Formula	Space group	Case	Functional	Remark	Result
ScAl	Pm-3m	0.2 at.% excess Sc	RPBE + transition-state theory with r²SCAN vibrations	the same calculation in r2SCAN missed its lab check on diffusion in compounds; a lower path may exist	Arrhenius activation energy of the Sc net-transport diffusion coefficient (not the tracer one) at 300 °C 2.29 eV; log₁₀(D / cm² s⁻¹) for net Sc transport at 100 °C (non-tracer) -30.4; log₁₀(D / cm² s⁻¹) for net Sc transport at 300 °C (non-tracer) -19.9; log₁₀(D / cm² s⁻¹) for net Sc transport at 400 °C (non-tracer) -16.9
ScSi	No. 63	off-stoichiometric, +0.2 at.% Sc	PBEsol + transition-state theory with r²SCAN vibrations	the same calculation in r2SCAN missed its lab check on diffusion in compounds; a lower path may exist	E<sub>a</sub>(Sc, ∥ c, 300 °C) for net transport, non-tracer 1.88 eV; log₁₀ of the c-axis Sc diffusivity for net mass transport (not the tracer diffusivity) in cm²/s at 100 °C -29.0; log₁₀ of the c-axis Sc diffusivity for net mass transport (not the tracer diffusivity) in cm²/s at 300 °C -20.2; log₁₀ of the c-axis Sc diffusivity for net mass transport (not the tracer diffusivity) in cm²/s at 400 °C -17.7